Calculated properties

Compound, Space group, System, Theory, Remark, Result
LaSiSn2Zn, "I4mm, No. 107", constrained to the LaZnAl2Si lattice, r²SCAN, -, density of electronic states g(E) within roughly 0.2 eV on either side of the Fermi level 0.404 states/eV per atom; Drude plasma energy ħω_p averaged over directions 5.033 eV; in-plane Drude plasma frequency 5.308 eV; Drude plasma energy ħω_p along the c axis 4.431 eV; directionally averaged resistivity–mean free path product 14.51 10⁻¹⁶ Ω m²; resistivity–mean free path product in the basal plane 13.03 10⁻¹⁶ Ω m²
HgAs2, Pna21, -, HSE06, -, volume 27.5 Å^3/atom
FrO4TaTl2, "I-42m, No. 121", -, PBEsol, -, enthalpy of formation -1.77 eV/atom
F2Fe2OPb2S2, "I4/mmm, No. 139", under 2 GPa, HISS, -, total magnetic moment per atom 0.89 μ_B/atom
BiInS3, P21/m, -, PBEsol, -, Voigt–Reuss–Hill shear modulus 15.11 GPa; isotropic Young's modulus in the Voigt–Reuss–Hill (VRH) scheme 38.26 GPa; Poisson's ratio (Voigt–Reuss–Hill average) 0.266; vL (polycrystal) 2.909 km s⁻¹; vt (polycrystal) 1.642 km s⁻¹
ordered Ba0.5Ca0.5Sr2InO, "I4/mmm, No. 139", -, r2SCAN+D3(BJ), -, volume 27.5 Å^3/atom
HgS3Te3Zn5, "P3m1, No. 156", -, vdW-DF3-opt1, -, enthalpy of formation -0.46 eV/atom
S2Se2Sn7Te3, "C2/m, No. 12", -, PET-OMAD-S (machine-learned potential), -, volume 27.5 Å^3/atom
SrYAuS3, Cmcm, -, PBEsol, -, vt (polycrystal) 1.735 km s⁻¹; θD^el 207.9 K
Ge2MoSi2Ti3, "Pmm2, No. 25", -, r²SCAN, -, density of electronic states g(E) within roughly 0.2 eV on either side of the Fermi level 0.483 states/eV per atom
Sr3CaSe4, Pm-3m, -, PBEsol, -, birefringence n∥ − n⊥ relative to the optic axis 0.000
CrIr3Ni3V, "P-6m2, No. 187", -, MACE-MPA-0 (machine-learned potential), -, Voigt–Reuss–Hill shear modulus 123.4 GPa; isotropic Young's modulus in the Voigt–Reuss–Hill (VRH) scheme 322.0 GPa; C11 475.2 GPa; C12 194.6 GPa; C13 169.4 GPa; C33 459.1 GPa
CoIrNbRu, "Pmmm, No. 47", under 4.5 GPa, HISS, -, computed energy band gap 0.00 eV
CrF6Rb, "R-3, No. 148", -3.6% biaxial (0001) strain at constant perpendicular cell length, mBJ, -, largest single-site spin moment (m_max) 0.820 μB
Al2Ca2S5, "Ima2, No. 46", -, HSE06, -, min. optical phonon freq. at Γ (imag. as negative) 27.54 cm-1
ILaO4Sb2, "P4/mmm, No. 123", -, LDA, -, volume 17.4 Å^3/atom
ordered Rb0.5Na0.5LiTe, "P4mm, No. 99", -, TASK, -, computed minimum direct band gap 4.268 eV
ordered Sr0.5Ca0.5Se0.5Te0.5, "R3m, No. 160", -, PBEsol, -, electron effective mass m* 0.35 m_e
AlHf4Pd, "I422, No. 97", -, PBEsol, -, enthalpy of formation -0.35 eV/atom
Cd2K2S4Sr, "C2/m, No. 12", -, SG4, doubtful, reciprocal of the direction-averaged inverse hole effective mass 0.976 m_e
ordered HfGa0.5Al1.5, "R-3m, No. 166", -, WC, -, density of electronic states g(E) within roughly 0.2 eV on either side of the Fermi level 0.350 states/eV per atom
NiCuTe, F-43m, "-3% biaxial strain in the (001) plane, other dimensions held", rMS-RPBEl, -, density of electronic states g(E) within roughly 0.2 eV on either side of the Fermi level 0.452 states/eV per atom; Fermi-surface average of vF 6.686 10⁵ m/s; strain-induced change in total energy 25.97 meV per atom; mean in-plane stress σ∥ (positive = tensile) -8.489 GPa
N6Nb3Ti2Zr, "P4/mmm, No. 123", -, PBEsol, -, computed energy band gap 0.00 eV
I3RbV, "P6_3/mmc, No. 194", -, PBEsol+SOC, not the ground state, total magnetic moment per atom 0.60 μ_B/atom